{"formula": "BiFeB2O6", "sg": "R-3", "xc": "r2SCAN+rVV10", "remark": "not the ground state", "electron band mass [m_0]": 2.15}
{"formula": "ordered Cs₀.₅Rb₀.₅NaS", "sg": "P4mm, #99", "xc": "MS2", "electron band mass [m_0]": 0.31}
{"formula": "BeAg₂SiS₄", "sg": "I4̄2m, #121", "xc": "BEEF-vdW", "electron band mass [m_0]": 0.26}
{"formula": "InAl₇N₅As₃", "sg": "Pm, #6", "xc": "HSE06 hybrid DFT", "remark": "doubtful: the gap is so narrow that the bands may be inverted", "electron band mass [m_0]": 0.24}
{"formula": "ordered Cd₀.₂Mg₀.₈Se₀.₈Te₀.₂", "sg": "Imm2, #44", "xc": "DFT (PBEsol)", "electron band mass [m_0]": 0.16}
{"formula": "ScPO₄", "sg": "P2/c, #13", "xc": "vdW-DF3-opt1", "remark": "doubtful", "electron band mass [m_0]": 1.24}
{"formula": "RbBiTe₂", "sg": "R3̄m, #166", "xc": "vdW-DF2", "electron band mass [m_0]": 0.14}
{"formula": "ordered Sn₀.₂₅Ge₀.₂₅Si₀.₅O₂", "sg": "Cmmm, #65", "xc": "DFT (PBEsol)", "electron band mass [m_0]": 0.30}
{"formula": "Pb₃Zn₂S₅", "sg": "R3̄m, #166", "xc": "r2SCAN meta-GGA", "electron band mass [m_0]": 0.25}
{"formula": "AgHg₂InSe₄", "sg": "I4̄2m, #121", "xc": "HSE06 hybrid DFT", "electron band mass [m_0]": 0.04}
{"formula": "GaBr₂I", "sg": "P6₃/mmc, #194", "xc": "HISS", "electron band mass [m_0]": 0.61}
{"formula": "ordered Ga₀.₂₅Al₀.₇₅P₀.₇₅Sb₀.₂₅", "sg": "P3m1, #156", "xc": "r2SCAN meta-GGA", "remark": "doubtful: the gap is so narrow that the bands may be inverted", "electron band mass [m_0]": 0.18}
{"formula": "FrScSe2", "sg": "R-3m", "xc": "HSE06 hybrid DFT", "electron band mass [m_0]": 0.48}
{"formula": "Ba2PdSe", "sg": "R-3m", "xc": "r2SCAN meta-GGA", "electron band mass [m_0]": 0.32}
{"formula": "Lu₂Ge₂O₇", "sg": "C2/m, #12", "xc": "HISS", "electron band mass [m_0]": 0.42}
{"formula": "Pb₂SnS₂Te", "sg": "P3̄m1, #164", "xc": "r2SCAN meta-GGA", "remark": "doubtful", "electron band mass [m_0]": 0.14}